Calculated properties

According to HSE06 ΔSCF on r2SCAN geometries, the Cu–Al complex (Cu_{i}–Al_{Hf}) in monoclinic hafnium oxide (charge +2, atom: O with 1 Cu at 1.81 Å, 1 Al at 2.19 Å and 2 Hf at 2.26 to 2.28 Å, 1.8 Å from the defect) (remark: such values missed their lab check) has an O 1s core-level shift relative to the same site in the perfect crystal of 1.16 eV and an O 1s BE shift referenced to the mean over O sites in the pristine host of 0.90 eV.

At the r2SCAN ΔSCF level, Ga on Al's site next to Zn on Al's site in alpha-Al2O3 (R-3c) (charge -1, atom: O with 2 Al at 1.80 to 1.88 Å, 1 Zn at 1.94 Å and 1 Ga at 2.00 Å, 1.9 Å from the defect) (remark: such values missed their lab check) shows a binding-energy shift of the O 1s photoemission peak from its position in the defect-free material of -0.88 eV, an O 1s initial-state CLS vs. defect-free bulk of -0.64 eV and a screening contribution to the O 1s binding-energy shift with respect to the pristine crystal of -0.24 eV.

According to LAK ΔSCF on r2SCAN geometries, an O atom (neighbours Ga at 1.86 Å (which has 4 O), Zn at 1.99 Å (4 O), Zn at 2.09 Å (4 O), In at 2.18 Å (6 O)) in amorphous In-Ga-Zn oxide (In:Ga:Zn = 2:1:3) (defect-free, quenched sample 7) (remark: not checked against measurements; a learned potential made the glass) has a XPS chemical shift ΔE_b of the O 1s level relative to its mean in the defect-free film of 0.83 eV.

According to HSE06 ΔSCF on r2SCAN geometries, La on Zr's site next to Y on Zr's site in monoclinic ZrO2 (P21/c) (charge 0, atom: O with 2 Zr at 2.00 to 2.12 Å and 1 La at 2.23 Å, 2.2 Å from the defect) (remark: such values missed their lab check) has an O 1s core-level shift relative to the same site in the perfect crystal of -0.30 eV and an O 1s BE shift referenced to the mean over O sites in the pristine host of -0.55 eV.

According to r2SCAN ΔSCF, an O atom (neighbours Ga at 1.79 Å (which has 4 O), In at 2.09 Å (5 O), In at 2.14 Å (4 O); 2.48 Å from the defect) at interstitial H (charge -1; as H on metal; nearest metals In at 1.9 Å, In at 2.1 Å, Ga at 2.8 Å, In at 3.0 Å and Ga at 3.0 Å) in amorphous In-Ga-Zn oxide (In:Ga:Zn = 1:4:1) (remark: not checked against measurements; a learned potential made the glass; usually not the lowest form at this charge; without the cell's charged background, about 0.2 eV higher per unit of positive charge) has a XPS chemical shift ΔE_b of the O 1s level relative to its mean in the defect-free film of -0.68 eV.

According to LAK ΔSCF on r2SCAN geometries, an O atom (neighbours Zn at 1.92 Å (which has 4 O), In at 2.16 Å (6 O), In at 2.26 Å (5 O), In at 2.28 Å (6 O)) in a-InZnO (In:Zn = 1:1) (pristine, quenched model 7) (remark: not checked against measurements; a learned potential made the glass) has a XPS chemical shift ΔE_b of the O 1s level relative to its mean in the defect-free film of -0.11 eV.

According to HSE06 ΔSCF on r2SCAN+rVV10 geometries, an O atom (in C10H10LaO3; bonded to O and C; one of 2 alike) of the adsorbed product of the step O-La(C5H5)2* + O3 → O-La(C5H5)(C5H5O3)* (earlier: LaCp3 binds at O-H and loses Cp as CpH) on silanol-terminated SiO2 (α-cristobalite, (101) face) with 4.9 single ≡Si–OH sites per nm² (at a coverage of 0.61/nm²) (remark: not checked against measurements; the product may have lower forms; less sure, as electrons probably drifted into a level that the hole pulls down) has an O 1s binding energy shift relative to O bonded to O in gas-phase O3 of -3.15 eV.

According to r2SCAN ΔSCF, an O atom (neighbours Ga at 1.82 Å (which has 4 O), Ga at 2.08 Å (4 O), In at 2.15 Å (6 O), In at 2.27 Å (6 O); 2.36 Å from the defect) at an O vacancy (charge 0; the missing O was bonded to 1 In and 2 Ga; nearest metals In at 1.5 Å, Ga at 1.8 Å, Ga at 2.5 Å, Ga at 3.0 Å and Ga at 3.6 Å) in a-InGaO (In:Ga = 1:1) (remark: not checked against measurements; a learned potential made the glass) has a XPS chemical shift ΔE_b of the O 1s level relative to its mean in the defect-free film of 0.44 eV.

At the HSE06 ΔSCF on r2SCAN geometries level, vanadium incorporated on the La sublattice in A-type lanthanum oxide (charge +2, atom: O with 1 V at 1.72 Å and 3 La at 2.68 to 2.95 Å, 1.7 Å from the defect) (remark: such values missed their lab check) shows an O 1s core-level shift relative to the same site in the perfect crystal of 1.83 eV and an O 1s BE shift referenced to the mean over O sites in the pristine host of 1.96 eV.

At the LAK ΔSCF on r2SCAN geometries level, an O atom (bonded to 3 Ti at 2.06 to 2.54 Å and 2 Hf at 2.17 to 2.27 Å; 2.6 Å from the defect's centre; 1.5 Å outside the electrode's outer plane that the polarization points away from) at interstitial H (1.8 Å into the orthorhombic Hf0.5Zr0.5O2 from the electrode's outer plane that the polarization points away from) in a stack of orthorhombic Hf0.5Zr0.5O2 between TiN(111) electrodes (remark: atoms' shifts narrowly missed their lab check; one small model of the interface; the stack's own moments are left out) shows a ΔE_B(O 1s) relative to the same atom in the defect-free system of -0.15 eV.

At the HSE06 ΔSCF on r2SCAN geometries level, an O atom (neighbours Ga at 1.82 Å (which has 4 O), In at 2.11 Å (5 O), In at 2.18 Å (5 O); 3.09 Å from the defect) at an O vacancy (charge 0; the missing O was bonded to 2 In and 1 Ga; nearest metals Zn at 1.5 Å, Ga at 1.8 Å, In at 2.2 Å, In at 2.4 Å and In at 3.7 Å) in amorphous In-Ga-Zn-O (In:Ga:Zn = 1:2:1) (remark: not checked against measurements; a learned potential made the glass) shows a XPS chemical shift ΔE_b of the O 1s level relative to its mean in the defect-free film of 0.02 eV.

At the r2SCAN ΔSCF on HSE06 geometries level, an O atom (bonded to 3 Al at 1.76 to 1.90 Å; 2.6 Å from the defect's centre; 3.0 Å into the amorphous Al2O3 from the interface) at interstitial H (charge -1; 3.1 Å into the amorphous Al2O3 from the interface) in a stack of amorphous ZrO2 on amorphous Al2O3 (remark: atoms' shifts narrowly missed their lab check; one small model of the interface; includes a wider rearrangement of the stack; includes this model's interface dipole) shows an O 1s binding energy shift relative to the average inside the defect-free amorphous ZrO2 of 0.74 eV.